When layered-hexagonal ZnO with zero layer buckling imposed (wz (0001) in-plane lattice, ε$_{∥}$ = +2%) is calculated with r²SCAN+rVV10, the volume per cation is 21.93 Å^3, the lattice parameter ratio c/a is 1.422 and the half the trace of the in-plane stress tensor (tensile positive) is -12.0 GPa.
We ran r²SCAN ΔSCF on r²SCAN+rVV10 geometries on an Al atom (in C2H6Al; bonded to 2 C, and to 2 O of the surface) of reacted AlMe3 (split into C2H6Al (on O and Zn) and CH3 (on In)) on clean a-InGaZnO$_{4}$ slab (areal coverage of 0.86 per square nanometer) (remark: its lab check passed, but had no case like this; one small patch, and a learned potential made the glass; its calibration, in a metal, may not carry over; other products may be lower) and found that its BE(Al 2p3/2) relative to E$_{vac}$ of the surface prior to adsorption (single-line experimental calibration) is 79.36 eV.
We ran optB88-vdW//r²SCAN+rVV10 on the reaction Mo(PhEt)2 → C16H19Mo* + H* (by C-H scission; Mo(PhEt)2 = bis(ethylbenzene)molybdenum) at a full inhibitor layer of bis(dimethylamino)dimethylsilane (bound by SiMe2(NMe2)2 → SiC4H12N* + C2H6N*; 1.3 per nm²) on bare W(110) (1.48 nm² cell) (remark: not checked against measurements; the inhibitors move aside, over an unknown barrier) and found that its barrier height measured from the adsorbed state is 1.51 eV.
When the reaction C2H4* → 2 CH2* on Mo/Si-terminated tetragonal MoSi2(110) is calculated with rev-vdW-DF2 (remark: this method missed its lab check), the E$_{a}$ from the adsorbed reactant is 1.49 eV and the transition-state energy relative to the gas-phase reactant is 0.24 eV.